Computed values

Calculations on monoclinic S2 Se1 Ti3 (Cm, #8) with PBE yield an average DOS within approximately ±0.4 eV of the Fermi level of 0.332 states/eV per atom.

With HSE03, we obtain for neutral Va_F (site 1 of 2) in orthorhombic F3 P1 Y2 (Cmmm, #65) (24 atoms per supercell) a theoretical largest energy gap near the Fermi level of 1.490 eV and a theoretical gap between the highest occupied and lowest unoccupied levels of 0.000 eV.

With r²SCAN, we obtain for the (010) face of orthorhombic ordered Zr1.5Ti0.5N (Amm2, #38) (3.8 Å thick) (remark: doubtful: it includes the strain energy of another functional's geometry) a surface energy γ of 2.29 J m⁻².

Calculations on the (001) face of CrB-type CaSi (3.9 Å thick) with r²SCAN yield a work function Φ of 2.82 eV.

Calculations on a 2D sheet of orthorhombic Sb2 Te3 (Pnma, #62) (thickness of 2 layers) with PBE+D3(BJ) yield a ⟨dNN⟩ of 2.902 Å, a thickness between the outermost atoms of 12.66 Å and an average spacing between adjacent layers of 6.706 Å.

With PBE, we obtain for the (110) face of monoclinic In2 O7 Si2 (C2/m, #12) (10.5 Å thick) an E_vac − E_CBM of 5.16 eV.

With PBEsol, we obtain for C_N (next to 1 Hf, 1 Nb and 4 Zr) in monoclinic Hf2 N6 Nb1 Zr3 (P2/m, #10) (site fraction 1/12) an average DOS within approximately ±0.4 eV of the Fermi level of 0.316 states/eV per atom.

With PBEsol, we obtain for the (100) surface of Ga3As2Sb (C2) (12.4 Å film) an E_vac − E_CBM of 4.12 eV.

With optB88-vdW, we obtain for Pt_Pd (next to 3 Li, 1 Na and 8 Pd) in monoclinic ordered Na0.5Li0.5Pd3 (C2/m, #12) (+2% equibiaxial strain parallel to (001), a {101} plane of the underlying tetragonal lattice, Pt doping level 4.17%) an average DOS within approximately ±0.4 eV of the Fermi level of 0.960 states/eV per atom.

With MS2, we obtain for Ge2SiN4 (Pm) a theoretical VBM–CBM gap of 3.18 eV.

Calculations on a 2D sheet of 2H-GaS (thickness of 2 layers) with PBE+D3(BJ) yield an E_vac − E_CBM of 3.84 eV.

With PBEsol, we obtain for a neutral Ge vacancy in W2Si3Ge (Amm2) (36-atom cell, from the pure elements) a formation energy of 2.06 eV.

Calculations on neutral Se_S (site 2 of 3) in orthorhombic ordered ZnS0.6Se0.2Te0.2 (Imm2, #44) (relative to the pure elements, supercell of 30 atoms) with r²SCAN yield a formation energy of 0.26 eV.

Calculations on the (010) surface of In2GaSb3 (Imm2) (13.5 Å film) with r²SCAN yield a VBM depth below vacuum of 4.63 eV.

Calculations on Sr2TiNbO6 (Fm-3m) with PBEsol (remark: doubtful: the cell and its end members may not have kept one structure) yield a mixing energy relative to SrNbO3 and SrTiO3 in the Pm-3m structure of -22.57 meV/atom.

With HSE06, we obtain for the (11-20) face of trigonal As1 Cd2 Cl1 (P3m1, #156) (6.7 Å thick) an E_vac − E_CBM of 3.93 eV.